BiBr3 in P-31m, Te substituting for Br, 8.33% Te; PBE0@PBE; computed energy separation between the highest filled and lowest empty states 2.034 eV; total spin moment per cell 1 μB; highest spin moment of any atom 0.358 μB
Ge3Si7 in Cm, neutral Ge_i, 30 atoms per supercell; GFN1-xTB (tight binding); computed energy separation between the highest filled and lowest empty states 0.000 eV
Ge7Si in P3m1, B_Si, substituted fraction x = 1/4; DFT-PBE; computed energy separation between the highest filled and lowest empty states 0.000 eV
CdO3Zn2 in Imm2, In_Zn, substituted fraction x = 1/10; DFT-PBE; computed energy separation between the highest filled and lowest empty states 0.000 eV
HgSTeZn in Pmm2, As_Te, substituted fraction x = 1/8; DFT (LDA); computed energy separation between the highest filled and lowest empty states 0.000 eV
SSb2Te2 in P3m1, Se_S (site 2 of 3), substituted fraction x = 1/9; PBE+D3(BJ); computed energy separation between the highest filled and lowest empty states 0.000 eV
Ge5SiSn2 in P3m1, Sb_Sn (next to 3 Ge and 1 Si), substituted fraction x = 1/8; DFT-PBEsol; computed energy separation between the highest filled and lowest empty states 0.000 eV
SnPtS2Se2 in Pm, Sb substituting for Se (next to 2 Pt and 1 Sn), 1 in 8; r2SCAN+rVV10; computed energy separation between the highest filled and lowest empty states 0.000 eV
AsIn4P3 in Amm2; PBE+D3; computed energy separation between the highest filled and lowest empty states 0.168 eV
GaInP2 in P3m1, Cd_Ga (site 3 of 3), dopant: Cd, 16.7%; DFT (LDA); computed energy separation between the highest filled and lowest empty states 0.000 eV
AlAsIn2Sb2 in P3m1, neutral v_In (next to 1 As and 3 Sb), +2% biaxial strain in the (0001) plane of the ordered structure, 24-atom supercell; DFT (LDA); computed energy separation between the highest filled and lowest empty states 0.000 eV
MoS4W in P-6m2, neutral v_Mo, 24-atom supercell at +2% (0001) epitaxial strain; DFT-HSE06 (remark: doubtful: the moment doesn't fit the electron count, so bands are partly filled on this k-mesh); computed energy separation between the highest filled and lowest empty states 0.000 eV; total spin moment per cell 1.5 μB; highest spin moment of any atom 0.148 μB
Cd3Hg3STe5 in Cm, neutral Te-on-Hg antisite (site 1 of 3), 36-atom cell; DFT-PBEsol; computed energy separation between the highest filled and lowest empty states 0.116 eV
Cd3SeTe2 in P3m1, neutral Cd-on-Se antisite, 24-atom cell; PBE0@PBE (remark: doubtful: the step to a band edge, which was taken from another method's bands, may not hold here); computed energy separation between the highest filled and lowest empty states 0.349 eV
AlGa2Sb3 in Pm, Pb_Ga (site 2 of 4), substituted fraction x = 1/8; PBEsol+D3; computed energy separation between the highest filled and lowest empty states 0.000 eV
Ge2Sr in P-3m1; PBE+D3(BJ); computed energy separation between the highest filled and lowest empty states 0.063 eV
2H-MoS2 in P63/mmc, As substituting for S, under +2% of biaxial strain in the (0001) plane, 25% As; PBE0; computed energy separation between the highest filled and lowest empty states 0.000 eV
GeSi3 in Cmcm, B_Si (next to 1 Ge and 3 Si), substituted fraction x = 1/24; DFT-PBEsol; computed energy separation between the highest filled and lowest empty states 0.000 eV
AsIn2Sb in P-4m2, Zn_In, dopant: Zn, 12.5%; PBE+D3; computed energy separation between the highest filled and lowest empty states 0.000 eV
CrGeTe3, freestanding sheet; DFT (LDA); computed energy separation between the highest filled and lowest empty states 0.197 eV
Hg₃Zn₃S₅Se in P3m1, B at the Zn position (site 3 of 3), 1 out of 9; DFT (LDA) (remark: doubtful: the moment doesn't fit the electron count, so bands are partly filled on this k-mesh); computed energy separation between the highest filled and lowest empty states 0.000 eV
As3GaIn2 in P3m1, neutral v_Ga, 24 atoms per supercell; DFT-PBE; computed energy separation between the highest filled and lowest empty states 0.000 eV
WSSe in P3m1, P substituting for S (site 1 of 4), 1 in 16; PBE+D3(BJ); computed energy separation between the highest filled and lowest empty states 0.000 eV
Si in I41/amd, neutral v_Si, 32-atom supercell at -0.8% (001) epitaxial strain; GFN1-xTB (tight binding); computed energy separation between the highest filled and lowest empty states 0.042 eV